DFT results

NbSnS2Se2 in P-3m1, Fe substituting for Sn, 1 in 4
functional: r2SCAN+rVV10
length of lattice vector a: 3.561 angstrom
lattice constant c: 11.83 angstrom
volume change per atom: -3.849 %

AuPt₂La₂ in #127
functional: DFT (r2SCAN)
length of lattice vector a: 7.830 angstrom
lattice constant c: 3.904 angstrom